1. amorphous SiO2 with 4.1 OH/nm², band of the O-H stretch of OH bonded to Si (2 modes per cell) at the reacting site before the step O-H* + SiCl4 → O-SiCl3* + HCl, 1.5 nm² cell: DFT-PBEsol (remark: one small patch, and a learned potential made the glass) mean length of the stretching bonds 0.970 Å
2. fully passivated Si(100)-2×1 with one OH on each dimer atom along one side of the row and one H on each along the other, band of the Si-O stretch of OH bonded to Si (2 modes per cell) at the reacting site before the step O-H* + HfCl4 → O-HfCl3* + HCl, 1.2 nm² cell: r2SCAN+rVV10 mean length of the stretching bonds 1.667 Å, Cartesian force constant between the bond's two atoms (along the bond) 23.4 eV/Å²